Calculations on Ba3Ag4Au4 [Immm] with r²SCAN yield a Fermi-level density of states g(E_F) in the presence of SOC of 0.31 per eV per atom.
With r²SCAN, we obtain for K3PaF8 [I4/mmm] a shear modulus μ of 19.0 GPa, a Young's modulus of elasticity of 48.8 GPa, a Poisson's ratio (μ) of 0.28, a theoretical density of 4.03 g/cm^3, a modulus of hydrostatic compression of 37.0 GPa and a universal elastic anisotropy (A_U) of 0.07.
Calculations on RhPdCuSb [F-43m] with r²SCAN yield an imaginary dielectric function ε_2 (interband only) at 3 eV of 9.7 and an imaginary dielectric function ε_2 (interband only) at 5 eV of 7.6.
Calculations on Ti4GeC2Se [P-6m2] with r²SCAN yield a volume per atom of 13.4 Å³/atom.